Calculated properties

Within DD-PBE0 on HSE06 geometries, the nitrogen–fluorine complex (N_O–F_O) in cubic indium oxide (charge +1, spin 1/2, about C1 symmetry, nucleus: In with 5 O at 2.17 to 2.21 Å and 1 N at 2.21 Å, 2.21 Å from the atom with the most spin) is found to have a NQCC of ¹¹⁵In of 167 MHz and an atomic spin population (Voronoi partitioning) of -0.003 electrons.
Nitrogen at an interstitial site in monoclinic IGZO (space group P2/m, no. 10) (Ga and Zn ordered in rows, charge +2, spin 1/2, about Cs symmetry, nucleus: In with 6 O at 2.11 to 2.23 Å, 4.46 Å from the atom with the most spin, mean of 2 alike) was studied in r²SCAN on HSE06 geometries (remark: the sign means little, as η is near 1), where its NQCC of ¹¹⁵In equals 173 MHz.